First-principles data

Within HSE06 on r2SCAN+rVV10 geometries, a self-standing TiO2(100) film of 8 cationic layers derived from the bulk brookite structure (pristine surface, indexed using lattice parameters 9.2, 5.4 and 5.1 Å) (remark: not checked against measurements; these methods wrongly put other TiO2 phases below rutile) is found to have a relative energy with respect to the bulk rutile phase (P42/mnm) of 172.4 meV per cation and a bulk energy of the corresponding polymorph with respect to rutile (P42/mnm) of -41.7 meV per cation.